DFT results

PBEsol gives neutral copper in an interstitial position (Cuᵢ) in Fr₂NiCl₆ in Fm-3m, No. 225 (36-atom supercell) a total magnetization of the cell of 0.997 Bohr magnetons and a maximum local spin moment of 0.541 Bohr magnetons. PBEsol predicts that a substitutional vanadium impurity at the molybdenum site in ZnMoO₄ in P2₁/c, No. 14 (1 in every 4 substituted) has a total magnetization of the cell of 1 Bohr magnetons and a maximum local spin moment of 0.216 Bohr magnetons. PBEsol predicts that a neutral manganese antisite on the indium site (Mn_In) (site 1 of 2) in MnIn₂S₂Se₂ in C2, No. 5 (35-atom supercell) has a total magnetization of the cell of 29 Bohr magnetons and a maximum local spin moment of 4.097 Bohr magnetons. v2-sregTM gives a substitutional cerium impurity at the strontium site (Ce_Sr) in tausonite (SrTiO₃) (12.5% Ce-doped) (remark: doubtful: the moment doesn't fit the electron count, so bands are partly filled on this k-mesh) a total magnetization of the cell of 0.741 Bohr magnetons and a maximum local spin moment of 0.894 Bohr magnetons. WC gives a substitutional lead impurity at the bismuth site (Pb_Bi) in TlCu₂BiCl₆ in R-3, No. 148 (1 in every 4 substituted) a total magnetization of the cell of 0.997 Bohr magnetons and a maximum local spin moment of 0.105 Bohr magnetons. TM gives a substitutional bismuth impurity at the calcium site (Bi_Ca) in CaCoF₅ in C2/c, No. 15 (1 in every 4 substituted) (remark: not the ground state) a total magnetization of the cell of 15 Bohr magnetons and a maximum local spin moment of 3.094 Bohr magnetons. PBEsol predicts that a substitutional tellurium impurity at the scandium site (Te_Sc) in wolframite-type ScTaO₄ (1 in every 8 substituted) has a total magnetization of the cell of 1 Bohr magnetons and a maximum local spin moment of 0.216 Bohr magnetons. r2SCAN predicts that a substitutional antimony impurity at the selenium site (Sb_Se) in Rb₂Cd₂OSe₂ in C2/m, No. 12 (1 in every 8 substituted) (remark: doubtful) has a total magnetization of the cell of 0.333 Bohr magnetons and a maximum local spin moment of 0.103 Bohr magnetons. PBEsol predicts that a substitutional antimony impurity at the magnesium site (Sb_Mg) in MgZn₃SSe₃ in Cm, No. 8 (1 in every 4 substituted) (remark: doubtful) has a total magnetization of the cell of 0.152 Bohr magnetons and a maximum local spin moment of 0.046 Bohr magnetons. WC predicts that a substitutional phosphorus impurity at the oxygen site (P_O) (site 2 of 3) in Sr₂Sn₃O₈ in C2/m, No. 12 (1 in every 16 substituted) has a total magnetization of the cell of 1 Bohr magnetons and a maximum local spin moment of 0.685 Bohr magnetons. LDA predicts that a substitutional molybdenum impurity at the magnesium site (Mo_Mg) in MgC₂ in P4₂/mnm, No. 136 (1 in every 16 substituted) has a total magnetization of the cell of 2 Bohr magnetons and a maximum local spin moment of 1.406 Bohr magnetons. PBEsol+U gives a substitutional niobium impurity at the silicon site (Nb_Si) (site 2 of 2) in alpha-SrSiO₃ in C2/c, No. 15 (1 in every 6 substituted) a total magnetization of the cell of 1 Bohr magnetons and a maximum local spin moment of 0.744 Bohr magnetons. r2SCAN gives H₄Mn₂P₂SO₉ in P1, No. 1 (well-separated dopants) (remark: not the ground state) a total magnetization of the cell of 16 Bohr magnetons and a maximum local spin moment of 3.792 Bohr magnetons. HSE06+D3(BJ) predicts that a neutral phosphorus vacancy defect (v_P) in SiP in P-3m1, No. 164 (36-atom supercell) (remark: doubtful) has a total magnetization of the cell of 0.250 Bohr magnetons and a maximum local spin moment of 0.013 Bohr magnetons. B3LYP gives Ca substituting for Sn in cubic BaSnO3 in Pm-3m (1 in 8) (remark: doubtful) a total magnetization of the cell of 0.500 Bohr magnetons and a maximum local spin moment of 0.048 Bohr magnetons. LDA gives Ge substituting for Ta in M-YTaO4 in C2/c (1 in 4) a total magnetization of the cell of 1 Bohr magnetons and a maximum local spin moment of 0.138 Bohr magnetons. r²SCAN-L gives a neutral iron vacancy defect (v_Fe) in Ba₃CaFe₂O₉ in P-3m1, No. 164 (30-atom supercell) a total magnetization of the cell of 1.981 Bohr magnetons and a maximum local spin moment of 2.238 Bohr magnetons. LDA gives a substitutional manganese impurity at the copper site (Mn_Cu) in Cu₂GaAlTe₄ in I-42m, No. 121 (1 in every 8 substituted) (remark: doubtful: the moment doesn't fit the electron count, so bands are partly filled on this k-mesh) a total magnetization of the cell of 4.75 Bohr magnetons and a maximum local spin moment of 4.392 Bohr magnetons. rVV10 gives a neutral zirconium antisite on the palladium site (Zr_Pd) in Zr₂PdS₄ in I4₁/amd, No. 141 (28-atom supercell) (remark: doubtful) a total magnetization of the cell of 0.346 Bohr magnetons and a maximum local spin moment of 0.029 Bohr magnetons. DD-RSH-CAM gives a neutral Mn vacancy in Rb3MnH5 in I4/mcm (36-atom cell) (remark: not the ground state) a total magnetization of the cell of 13 Bohr magnetons and a maximum local spin moment of 4.604 Bohr magnetons. TASK gives a substitutional arsenic impurity at the tellurium site (As_Te) (next to 4 Cd) in Mg₃Cd₃Se₄Te₂ in P3m1, No. 156 (1 in every 8 substituted) (remark: doubtful: the moment doesn't fit the electron count, so bands are partly filled on this k-mesh) a total magnetization of the cell of 0.834 Bohr magnetons and a maximum local spin moment of 0.143 Bohr magnetons. WC predicts that a substitutional phosphorus impurity at the sulfur site (P_S) (site 1 of 3) in Mg₂Zn₂S₃Se in Pm, No. 6 (1 in every 12 substituted) has a total magnetization of the cell of 1 Bohr magnetons and a maximum local spin moment of 0.523 Bohr magnetons. r²SCAN+D3(BJ) predicts that a substitutional sodium impurity at the strontium site (Na_Sr) in layered perovskite Sr₂TiO₄ (1 in every 10 substituted) has a total magnetization of the cell of 1 Bohr magnetons and a maximum local spin moment of 0.120 Bohr magnetons. mBJ predicts that neutral interstitial chlorine (Clᵢ) in Na₃InCl₆ in R3, No. 146 (30-atom supercell) has a total magnetization of the cell of 1 Bohr magnetons and a maximum local spin moment of 0.542 Bohr magnetons. r2SCAN predicts that a substitutional germanium impurity at the niobium site (Ge_Nb) in NbAsO₅ in P4/n, No. 85 (1 in every 8 substituted) has a total magnetization of the cell of 1 Bohr magnetons and a maximum local spin moment of 0.785 Bohr magnetons. r²SCAN+D3(BJ)-ATM predicts that As substituting for S (next to 4 Bi) in SrBi2S4 in Cmcm (1 in 16) has a total magnetization of the cell of 1 Bohr magnetons. r²SCAN+rVV10 gives Sb substituting for Ge in Ag2FeGeSe4 in Pm (1 in 4) (remark: doubtful: the moment doesn't fit the electron count, so bands are partly filled on this k-mesh) a total magnetization of the cell of 0.869 Bohr magnetons and a maximum local spin moment of 3.433 Bohr magnetons. HSE06 predicts that a neutral selenium vacancy defect (Va_Se) (next to 1 Fe and 2 V) in V₃FeGaSe₈ in R3m, No. 160 (26-atom supercell) (remark: doubtful: the cells may differ in a second way, such as a distortion that only some of them made, so their differences needn't come from the stated change) has a total magnetization of the cell of 14 Bohr magnetons and a maximum local spin moment of 2.447 Bohr magnetons. r2SCAN gives a substitutional iron impurity at the ruthenium site (Fe_Ru) in RuAgF₆ in P-31c, No. 163 (1 in every 6 substituted) a total magnetization of the cell of 18 Bohr magnetons and a maximum local spin moment of 2.991 Bohr magnetons. AM05 gives a substitutional strontium impurity at the potassium site (Sr_K) in KAuH₃ in I4/mmm, No. 139 (1 in every 8 substituted) (remark: doubtful) a total magnetization of the cell of 0.006 Bohr magnetons and a maximum local spin moment of 0.000 Bohr magnetons. r2SCAN gives a substitutional phosphorus impurity at the sulfur site (P_S) (site 1 of 2) in GaAlS₃ in R32, No. 155 (1 in every 24 substituted) a total magnetization of the cell of 1 Bohr magnetons and a maximum local spin moment of 0.385 Bohr magnetons. r²SCAN+D3(BJ)-ATM predicts that a substitutional rhenium impurity at the germanium site (Re_Ge) in lithium niobate-type ZnGeO₃ (1 in every 8 substituted) has a total magnetization of the cell of 3 Bohr magnetons.